Calculated properties

a single Mg adatom on Al(111) by DFT-PBEsol (remark: the same calculation in r2SCAN+rVV10 missed its lab check on barriers) => ΔE_hop, easy direction 0.025 eV
AlRu in Pm3̄m, #221, potassium impurity atoms dissolved, rich limits from the elemental reference phases or the onset of spontaneous vacancy formation, neglecting secondary compound phases by optB86b-vdW on r2SCAN geometries (remark: the same calculation in r2SCAN missed its lab check; may not be converged with the cell's size; this route is in doubt) => activation energy for Ru-vacancy-mediated diffusion at equilibrium under Ru-rich conditions, referenced to the most stable site 3.45 eV, equilibrium activation energy for diffusion by the Ru vacancy mechanism, relative to its most stable site (Al-rich limit) 2.19 eV
ZrN in Fm3̄m, #225, vacancy-assisted bismuth migration, N-site substitutional–vacancy pair, vacancy also on the N site by DFT-r2SCAN (remark: not checked against measurements) => Eb(solute–vacancy), with Eb > 0 for attraction 0.26 eV
amorphous Ga-Zn oxide (Ga:Zn = 5:1), O atom (of those within 4 Å) whose 1s level changes most at interstitial H (charge -1) by DFT-r2SCAN (remark: such values missed their lab check; a learned potential made the glass; some sites include a lasting rearrangement of the glass; most sites probably have a lower form) => mean magnitude of the ¹⁷O quadrupolar coupling constant C_Q over the 4 sites coordinated by 3 Ga and 1 Zn 3.40 MHz
SiO2 on 4H-SiC(1-100), O atom (bonded to 3 Si at 1.83 to 1.85 Å; 4.0 Å from the defect's centre; 1.3 Å into the 4H-SiC from the interface) at interstitial C (charge +2; 1.6 Å into the amorphous SiO2 from the interface) in a stack by HSE06 ΔSCF (remark: atoms' shifts narrowly missed their lab check; one small model of the interface; includes a wider rearrangement of the stack; atoms move off their sites) => change in the same atom's O 1s binding energy on introducing the defect 2.52 eV
unpassivated (110) face of rutile-structured GeO₂, ordered monolayer of the phosphonic acid C8H19O3P (R-PO(OH)2 → RPO3H* + H*, R = octyl, H* on a surface anion) by BEEF-vdW on rev-vdW-DF2 geometries (remark: not checked against measurements; sensitive to the slab's thickness; a small difference, which magnifies errors; at one density or more, a proton has passed between the heads, so the equation gives their average form) => incremental reaction energy per added molecule (2.80 → 3.74 nm⁻², negative if exothermic) -0.8 eV
HCOOH adsorbed on bare Pd(111), coverage 0.95 per nm², intact by r2SCAN+rVV10 => min. d(O–Pd), adsorbate O to surface Pd 2.20 angstrom, largest change in carbon-oxygen bond length on adsorption -0.038 angstrom, largest change in oxygen-hydrogen bond length on adsorption 0.037 angstrom, largest change in carbon-hydrogen bond length on adsorption -0.003 angstrom
c-BN, hydrogen interstitial complexed with a carbon-for-boron substitution (Hᵢ–C_B), charge -2, C1 but nearly Cs symmetry, local vibrational mode: the highest of 3, mainly a stretch of C-H by HSE06 at r2SCAN's lattice => ν_harm 3541 cm⁻¹
ordered Hf₀.₅Zr₀.₅O₂ in Pc, #7, rhodium-for-hafnium substitution (Rh_Hf), M_tot = 1 μ_B at q = -2, M_tot = 0 μ_B at q = -3, metastable state at q = -3 by HISS (remark: this method missed its lab check) => ε(−2/−3) − Ev 5.48 eV, Ec − ε(−2/−3) 1.02 eV
amorphous In-Ga-Zn-O (In:Ga:Zn = 3:2:1), O atom (bonded to 2 In and 1 Ga at 1.91 to 2.17 Å), quenched, defect-free, sample ID 5 by DFT-r2SCAN (remark: such values missed their lab check; a learned potential made the glass) => ¹⁷O quadrupolar coupling constant C_Q 2.23 MHz, electric-field-gradient (EFG) asymmetry η 0.43
Rh in Fm3̄m, #225, random substitution of rhodium by palladium, defect-to-lattice-site ratio 25.0:100 by DFT-PBEsol => N(EF) 1.5 states/(eV atom)
Nb₂O₅ (amorphous), reaction Nb-O + H2S → Nb-SH + H-O of one molecule with one Nb-O bond, a single 1.83 Å bond, picked for its low product energy, between the attacked Nb (bound to 5 O) and the leaving O (bound to 2 Nb, bond angle 109°) by rev-vdW-DF2 on r2SCAN+rVV10 geometries (remark: barely checked against measurements; a learned potential made the glass; probably about 0.2 eV too low, to judge by coupled cluster on molecules; the search is unsure in glasses with a metal; the attacked bond doesn't fully break) => transition-state energy relative to the gas-phase molecule and pristine glass 0.34 eV, activation energy relative to the molecule's lowest-energy state next to the bond 0.47 eV
adsorbate-free β-Ga₂O₃(010), surface Ga atom (bonded to 3 O, and to O of the adsorbate; 0.4 Å below the adsorbate-free surface's top heavy atom) beside intact adsorbed acetic acid, adsorbed at an areal density of 0.73/nm² by r2SCAN ΔSCF on r2SCAN+rVV10 geometries (remark: its lab check passed, but had no case like this; the surface is metastable, as it has a lower form; at best metastable, as a reacted form is lower; a bond of the surface opens) => gallium 2p3/2 core-electron binding energy shift (ΔCEBE) from the same level in the substrate 0.23 eV, Ga 2p3/2 CLS in the initial-state approximation, relative to the substrate peak 0.22 eV, ΔBE_final(Ga 2p3/2) vs. substrate peak 0.01 eV
m-HfO₂, oxygen vacancy defect complexed with a tungsten-for-hafnium substitution (Vac_O–W_Hf), charge -2, spin 1, on the O site with 3 Hf at a mean 2.08 Å, about C1 symmetry, nucleus: O with 3 Hf at 2.05 to 2.12 Å, 3.31 Å from the atom with the most spin by DFT-HSE06 (remark: the ground state is unsure) => site-projected net spin of p character (PAW sphere) 0.012 electrons
fluorinated bixbyite In₂O₃(111) with 3.4 F/nm², reaction In(PEt3)* + 3 F* → In vacancy + InF3(PEt3)(g) at a top In atom (originally bonded to 3 O and 3 F), in-plane supercell area: 1.78 nm2 by r2SCAN+rVV10 (remark: not checked against measurements; a state may be metastable) => desorption energy of the etching product 6.05 eV
vapor-phase conversion of WH(O)₂Cl and AlH₃ into WH₂(O)₂ and AlH₂Cl by exchange of ligands by r2SCAN-D4//ωB97X-D3(BJ) (remark: not checked against measurements) => relative enthalpy ΔH of the singlet TS in step 1 of 2 at 298 K (separated reactants as zero) -87.6 kJ mol⁻¹
zircon (ZrSiO₄), cerium-for-silicon substitution (Ce_Si) by DD-RSH-CAM => nearest-neighbor Ce-O distance (charge state -1) 2.11 angstrom, off-centre displacement of the Ce atom at charge -1 0.72 angstrom, nearest-neighbor Ce-O distance (charge state -2) 2.11 angstrom, off-centre displacement of the Ce atom at charge -2 0.84 angstrom, nearest-neighbor Ce-O distance (charge state -3) 2.12 angstrom, off-centre displacement of the Ce atom at charge -3 0.94 angstrom
IrSi in Pnma, Mg migration by the vacancy mechanism, on Si's site, paired with a vacancy of Si, axes b < a < c by DFT-r2SCAN (remark: this method missed its lab check; an upper bound) => Q at fixed vacancy concentration 0.97 eV
amorphous In-Ga oxide (In:Ga = 1:2), Ga atom (neighbours O at 1.78, 1.79, 1.83 and 1.93 Å; nearest metal In at 3.02 Å; 2.43 Å from the defect) at interstitial H (charge +1; as a hydroxyl; nearest metals Ga at 2.2 Å, Ga at 2.4 Å, Ga at 2.7 Å, Ga at 2.7 Å and Ga at 2.8 Å) by DFT-r2SCAN (remark: such values missed their lab check; a learned potential made the glass; includes a lasting rearrangement of the glass) => ⁷¹Ga C_Q 29.7 MHz, electric-field-gradient (EFG) asymmetry η 0.17
gas-phase protolysis Nb((CH3)3CN)(N(CH3)2)3 + H2O2 → Nb((CH3)3CN)(N(CH3)2)2(OOH) + HN(CH3)2 by transition-state theory with Eckart tunneling on ωB97M-V//ωB97X-D3(BJ) (remark: this method missed its lab check on rates; part of the path wasn't followed, so the barrier may be higher; overstated, as the saddle lies below the reactants) => decadic logarithm of the fraction of reactive collisions in the infinite-pressure limit at 100 °C -1.3, decadic logarithm of the fraction of reactive collisions in the infinite-pressure limit at 200 °C -2.2, decadic logarithm of the fraction of reactive collisions in the infinite-pressure limit at 300 °C -2.8, decadic logarithm of the fraction of reactive collisions in the infinite-pressure limit at 400 °C -3.2
AlOs in Pm3̄m, #221, vacancy-assisted tin migration, Al-site substitutional–vacancy pair, vacancy also on the Al site by optB86b-vdW on r2SCAN geometries (remark: not checked against measurements; in the lowest pair an atom of Os has filled the Al vacancy and left its own site empty) => Eb(solute–vacancy), with Eb > 0 for attraction 0.49 eV
(101) surface of α-cristobalite SiO₂ with a single-silanol density of 4.9 nm⁻², etch step (*O)2SiF2 + HCl(g) + NH3(g) → (*O)SiClF2 + *OH + NH3(g) (HCl breaking the Si-O back bond, with NH3 as the proton's relay; once the site has reacted with 1 HF), lateral cell size: 1.63 nm² by HSE06-D3(BJ)//r2SCAN+rVV10 (remark: not checked against measurements; a proton is already shared or passed in the adsorbed state) => simultaneous adsorption energy of both reactant molecules (below zero when bound) -1.90 eV
SiH₄* dissociation to SiH₃* + H* on the Co/Si termination of CoSi(100), EtCp-precovered at 1.9 nm⁻², periodic surface cell of 1.56 square nanometres by harmonic transition-state theory on rev-vdW-DF2 (remark: this method missed its lab check on clean surfaces' barriers; it may split as it lands; the saddle has no imaginary mode on a rigid slab; the saddle is mainly another motion than the bond's breaking) => 200 °C forward rate constant, log10(k/s⁻¹) 11.3, 300 °C forward rate constant, log10(k/s⁻¹) 11.4, 400 °C forward rate constant, log10(k/s⁻¹) 11.5
amorphous In-Ga-Zn-O (In:Ga:Zn = 10:1:1), O atom (bonded to 3 In and 1 Ga; 3.91 Å from the defect) at an O vacancy (charge +2; the missing O was bonded to 2 In and 1 Ga; nearest metals Ga at 2.1 Å, In at 2.4 Å, In at 2.4 Å, Zn at 2.9 Å and In at 3.5 Å) by HSE06 on r2SCAN geometries (remark: such values missed their lab check; a learned potential made the glass) => ¹⁷O quadrupolar coupling constant C_Q -2.23 MHz
clean (110)-oriented GaP surface, neutral Se atom on P's site, 1.25 nm² simulation cell by rev-vdW-DF2//r2SCAN+rVV10 (remark: r2SCAN+rVV10 missed its lab check; may include the trapping of the dopant's carrier) => segregation energy from the sixth atomic layer to the top atomic layer, negative if favourable -0.99 eV, total-energy difference E_2nd layer − E_6th layer -0.34 eV, segregation energy from the sixth atomic layer to the third atomic layer, negative if favourable -0.33 eV, fourth-layer segregation energy, referenced to the sixth layer, negative if favourable -0.22 eV
cubic Y₂O₃ in Ia3̄, #206, fluorine-for-oxygen substitution complexed with a calcium-for-yttrium substitution (F_O–Ca_Y), charge +1, spin 1/2, on the Y site with 6 O at a mean 2.28 Å, about C1 symmetry, nucleus: Y with 6 O at 2.22 to 2.31 Å, 2.31 Å from the atom with the most spin by DD-PBE0 on HSE06 geometries (remark: the isotropic part lacks core polarization) => ⁸⁹Y isotropic hyperfine coupling constant 7.40 MHz, axial component b of the ⁸⁹Y hyperfine tensor (where A∥ = a + 2b) -0.24 MHz
H diffusion along the coincidence interface of Ru(0001) with Ti(0001), CSL-type match of 16:13 surface cells, in-plane rotation 13.9°, Ti strain 2.2% and 2.2% by DFT-PBEsol (remark: the same calculation in r2SCAN missed its lab check; an idealized interface; metastable, as the host can rebuild around the defect; the defect probably lies lower away from the interface) => segregation energy from the energetically most favorable site in bulk ruthenium (negative if exothermic) -0.50 eV
hexagonal GaN, magnesium-for-gallium substitution complexed with an indium-for-gallium substitution (Mg_Ga–In_Ga), charge 0, spin 1/2, about C1 symmetry, nucleus: Ga with 4 N at 1.92 to 1.95 Å, 5.05 Å from the atom with the most spin by PBEsol on HSE06 geometries (remark: may not be the lowest state of this charge; the cell is far too small for this state; not a gapped ground state in this method; sensitive to the k-mesh) => e²qQ/h for ⁶⁹Ga -8.88 MHz, site spin magnetisation (Voronoi-cell integration) 0.001 electrons
LiF(111) surface in Fm3̄m, #225, step-cut slab, t = 16.1 Å, 2D cell parameters 5.64 Å, 5.64 Å and 60°, on one side, Li at 2.04 Å inward of the atom nearest the vacuum by DFT-r2SCAN (remark: a lower structure may be missing; may depend on the slab's thickness) => net Bader charge 0.91 e, d_min(Li-F) 1.908 angstrom
protolytic elimination of HCl from MoCl₅ + PH₃ to form Mo(PH₂)Cl₄ in the gas phase by PW6B95-D3(BJ)//ωB97X-D3(BJ) (remark: the same calculation in ωB97M-V missed its lab check on activation energies) => activation enthalpy at 298 K relative to the separated reactants on the doublet surface 51.2 kJ mol⁻¹
orthorhombic Sb₂Se₃, strontium-for-antimony substitution (Sr_Sb), substitutional on Wyckoff letter c (multiplicity 4), selenium coordination number 6, mean neighbour distance 2.95 Å by r2SCAN+rVV10 with HSE06 band edges (remark: this method missed its lab check) => maximum stable charge state 1 e, lowest stable net charge -1 e
Cs single atom + 21.8° 5/7 tilt GB (N-N bonds) in free-standing h-BN monolayer, transition-state structure for through-plane migration across the sheet by r2SCAN+rVV10 => atom height above the monolayer mid-plane -0.08 angstrom, QB(Cs) 0.82 e, Cs magnetic moment (Hirshfeld) 0.08 μ_B, net magnetic moment (spin) 1 μ_B, shortest Cs–B interatomic distance 2.21 angstrom, shortest Cs–N interatomic distance 2.38 angstrom